Simulation summary

Task: estimate the BEEF-vdW on rev-vdW-DF2 geometries result for an ordered monolayer of the carboxylic acid C12H22O2 (R-COOH → RCOO* + H*, R = undec-10-enyl, H* on a surface anion) on unmodified HfO2(001) in the monoclinic phase (2.53 molecules per nm², 2 per cell) (remark: this kind of calculation missed its lab check; such changes were mostly too negative; the surface may rebuild to a lower form; includes a rearrangement of the surface).
Answer: surface-dipole contribution to the work function change on coating (vacuum-level step, no band bending) -1.41 eV